First-principles data

compound	space group	case	functional	remark	result
Li4Rb2KCsTe4	I4mm, No. 107	+1.5% equibiaxial strain in (001), other strain components zero	DFT (r2SCAN)	-	mean distance to the closest neighbouring atom 3.159 Å; distance from cesium to the closest atom in its first coordination shell 3.763 Å; longest center-to-vertex distance in the Cs coordination polyhedron 3.821 Å
Ba2AlTaO6	Fm-3m	-	SevenNet-0+D3(BJ) (machine-learned potential)	-	bulk modulus 160 GPa
MgY2SnN4 (magnesium yttrium tin nitride)	I-42m, No. 121	-	DFT (PBEsol)	without LO-TO splitting	highest-frequency Γ mode without LO–TO splitting 601 cm^-1
Sc4Pt4BiSb3 (scandium platinum bismuth antimonide)	P-43m, No. 215	-	BEEF-vdW	-	alloy formation enthalpy from the F-43m parent compounds ScPtSb and ScPtBi 2.486 meV per atom